First-principles data

VMo3N4 (P2/m) | r2SCAN meta-GGA | D(E) averaged from about 0.2 eV below to about 0.2 eV above EF 0.512 states/eV per atom
Y₃Sc₃FeSb₂ (No. 38) | LAK (remark: doubtful: it includes the strain energy of another functional's geometry) | formation energy -0.4 eV atom⁻¹
ordered Mg₀.₂₅Cd₀.₂₅Zn₀.₅O (No. 1), ordered, space group P1, 60% unlike pairs | GGA-PBE | cell volume per atom 13 Å³/atom
ordered Mg₀.₂₅Cd₀.₅Zn₀.₂₅Te (No. 82), biaxial ε∥ = -1%, (001) plane | TASK | calculated minimum vertical band gap 2.529 eV